[MACE-MPA-0 (machine-learned potential)] InGaN2 (P3m1): V/N = 13.9 Å³/atom
[SCAN] Ti4MoCN4 (#160): V/N = 9.7 Å³/atom